SrPdNiGa5 (Imm2), (010) surface, 10.7 Å film
functional: HSE12s
workfunction: 3.85 eV

Sc3RuPt2 (#123), (110) surface, thickness t = 4.6 Å
functional: HSEsol
workfunction: 3.84 eV

Co3PtNi3 (P63/m), (0001) surface, 10.2 Å film
functional: r2SCAN+rVV10
magnetic moment: 1.21 μB per atom

CsLiCdTe2 (#119)
functional: PBEsol+D3
elastic tensor component C33: 37.51 GPa
elastic tensor component C44: 15.32 GPa
polycrystalline Poisson's ratio ν (Hill average): 0.244
longitudinal sound speed in the polycrystalline material: 2.855 km s⁻¹
transverse wave speed c_T in a polycrystalline solid: 1.661 km s⁻¹
Θ_D (elastic): 173.1 K

CoCu2 (#10)
functional: DFT (PBEsol)
lowest zone-center optical phonon frequency (negative if imaginary): 104.5 1/cm

anticotunnite dilithium oxide
functional: SCAN0
theoretical width of the largest electronic gap close to E_F: 8.903 eV
theoretical ε(lowest unoccupied) − ε(highest occupied): 8.903 eV
measured: Li2O (Fm-3m): band gap 8.0 eV (single crystal)

Cr23C6 (#225), W atom occupying a Cr lattice site (12-fold site), sublattice concentration 1/23
functional: r2SCAN+rVV10
DOS near E_F (about ±0.4 eV): 0.782 states/eV per atom

SrCoGe2 (#166), (11-20) surface, thickness t = 4.0 Å
functional: r2SCAN meta-GGA
DOS near E_F (about ±0.2 eV): 0.510 states/eV per atom
largest atomic spin magnetic moment: 1.815 Bohr magnetons

Na2IrO4 (C2/m)
functional: TASK
DOS near E_F (about ±0.2 eV): 0.502 states/eV per atom
near-E_F spin polarization: 99.97 %
largest atomic spin magnetic moment: 0.506 Bohr magnetons

Mg2In3 (R-3m), (0001) surface, 12.2 Å film
functional: PET-MAD-S 1.6 (machine-learned potential)
γ_surf: 0.47 J/m2

Sc5As4Se (#71), neutral interstitial O atom, 30-atom cell, μ_i = μ_i(pure element)
functional: r2SCAN meta-GGA
E_f: -2.13 eV

InAlSb2 (#160), (11-20) surface, thickness t = 11.2 Å
functional: HSE06@PBE
ionization potential (IP): 4.96 eV

K4Ag2Au2Se3S (#44)
functional: r2SCAN meta-GGA
theoretical density: 5.370 g cm⁻³
average nearest-neighbor distance: 2.826 Å
a-axis length: 4.481 Å
cell length b: 18.57 Å
length of lattice vector c: 7.692 Å
average bond length from S to its 3 closest atoms: 2.518 Å

molybdic anhydride-II (#11), Si atom occupying an O lattice site (site 3 of 3), sublattice concentration 1/24
functional: r2SCAN50
theoretical ε(lowest unoccupied) − ε(highest occupied): 0.000 eV

L12 PdCu3 (Pm-3m), Au substituting for Cu, 8.33% Au
functional: DFT (PBEsol)
DOS near E_F (about ±0.4 eV): 0.378 states/eV per atom

BaAgSF (#129)
functional: DFT-LDA
theoretical width of the largest electronic gap close to E_F: 1.373 eV
theoretical ε(lowest unoccupied) − ε(highest occupied): 1.373 eV

ScAlO3 perovskite (Pnma), Ti substituting for Sc, 1 in 8
functional: DD-r2SCANH
theoretical ε(lowest unoccupied) − ε(highest occupied): 4.300 eV
net spin magnetic moment per cell: 1 Bohr magnetons
largest atomic spin magnetic moment: 0.820 Bohr magnetons

Cs3PtO4 (#139)
functional: r2SCAN meta-GGA
V/N: 22.6 Å3/atom

Ba3Al2Sn2 (#71), (100) surface, thickness t = 4.6 Å
functional: HSE06 hybrid DFT
remark: doubtful: it includes the strain energy of another functional's geometry
γ_surf: 0.66 J/m2

CsCuS (#63), (100) surface, thickness t = 5.3 Å
functional: DFT (PBEsol)
electron affinity (EA): 0.76 eV

CeO2, (111) film, about 9 Å thick, with Se for the outermost O
functional: MS0
theoretical E_g (direct): 0.714 eV

Fe6Co3Ni3Pt2 (#38)
functional: EV93
theoretical E_g: 0.00 eV

211 MAX phase vanadium aluminium carbide, Mo atom occupying an Al lattice site, sublattice concentration 1/8
functional: OFR2
remark: doubtful: it includes the strain energy of another functional's geometry
substitutional energy: 1.15 eV

bridgmanite (MgSiO3) (Pnma), Pb substituting for Mg, 1 in 8
functional: DFT-LDA
remark: doubtful: it includes the strain energy of another functional's geometry
substitutional energy: 6.74 eV

CaRh2Ge2 (#129), (100) surface, thickness t = 8.4 Å
functional: DFT (PBEsol)
DOS near E_F (about ±0.2 eV): 0.427 states/eV per atom

Ru3Rh (#44)
functional: SOGGA
DOS near E_F (about ±0.2 eV): 0.891 states/eV per atom
average electron speed at the Fermi level: 5.139 10⁵ m/s

La4Zn2In (#166), (10-11) surface, thickness t = 8.9 Å
functional: WC
workfunction: 2.09 eV

MnAu14Ge (#38), neutral Mn interstitial, 32-atom cell, μ_i = μ_i(pure element)
functional: r2SCAN+rVV10
remark: doubtful: it includes the strain energy of another functional's geometry
E_f: 0.64 eV

AuAlS2 (#15), Hg atom occupying an Al lattice site, x_Hg = 12.5%
functional: r2SCAN meta-GGA
a-axis length: 14.57 Å
cell length b: 3.623 Å
length of lattice vector c: 6.219 Å
mean dopant–neighbour distance over the 6 closest atoms: 2.634 Å
change in cell volume per atom: 2.932 %

LaAuGe, (11-20) surface slab, ~9 Å thick, indexed on the ordered crystal's axes, outermost Au replaced by Cu
functional: r2SCAN meta-GGA
workfunction: 3.41 eV

AgPbSeF (#129), (100) surface, thickness t = 8.2 Å
functional: DFT (PBEsol)
electron affinity (EA): 3.57 eV

Y3PdAl3Si2 (#189), (10-10) surface, thickness t = 5.9 Å
functional: mBEEF
remark: doubtful: it includes the strain energy of another functional's geometry
γ_surf: 1.22 J/m2